Relaxed structures from a DFT study of the aqueous equilibrium [CrO2(OH)2] + H3PO4 ⇌ [CrO3(H3PO4)] + H2O; ligand, in any protonation state: phosphate

They can include metastable forms and fragments. Learned potentials proposed many of the starting structures.

A dissolved species (1 Cr, 3 H, 7 O and 1 P atoms, singlet), relaxed in B3LYP-D4 in a continuum of water:
12
pbc="F F F"
Cr 1.217 -1.49 -0.954
O 0.682 -0.312 0.406
P -0.467 0.638 0.654
O -0.814 1.508 -0.59
O -1.676 -0.215 1.123
O -0.171 1.638 1.801
O 0.643 -0.912 -2.321
O 0.609 -2.927 -0.64
O 2.808 -1.523 -0.956
H -0.836 1.057 -1.458
H -2.527 0.237 1.277
H 0.532 2.301 1.658

A dissolved species (1 Cr, 3 H, 7 O and 1 P atoms, singlet), relaxed in B3LYP-D4 in a continuum of water:
12
pbc="F F F"
Cr -0.717 -1.338 0.975
O 0.538 -0.123 0.635
P 0.621 1.319 0.003
O 2.117 1.455 -0.478
O 0.27 2.421 0.909
O -0.293 1.151 -1.276
O -2.107 -0.637 1.016
O -0.69 -2.563 -0.244
O -0.402 -2.002 2.352
H 2.427 0.782 -1.112
H -0.474 1.97 -1.774
H -1.29 -2.432 -1.006

A dissolved species (1 Cr, 3 H, 7 O and 1 P atoms, singlet), relaxed in B3LYP-D4 in a continuum of water:
12
pbc="F F F"
Cr 1.448 -0.001 -0.961
O -0.08 -0.559 -0.243
P -0.729 -0.584 1.2
O -2.085 -1.36 0.989
O -1.055 0.921 1.551
O 0.086 -1.204 2.25
O 2.567 -0.031 0.124
O 1.805 -0.959 -2.138
O 1.278 1.63 -1.507
H -2.677 -1.034 0.287
H -1.553 1.43 0.885
H 0.994 1.752 -2.436

A dissolved species (1 Cr, 3 H, 7 O and 1 P atoms, singlet), relaxed in B3LYP-D4 in a continuum of water:
12
pbc="F F F"
Cr -0.373 -1.732 0.432
O 0.439 1.651 0.709
P 0.551 1.012 -0.727
O -0.359 -0.269 -0.58
O 1.908 0.734 -1.222
O -0.303 1.994 -1.623
O -0.649 -2.968 -0.481
O -1.64 -1.619 1.604
O 1.011 -1.872 1.132
H 1.008 2.426 0.871
H -0.198 1.878 -2.585
H -1.393 -1.233 2.47
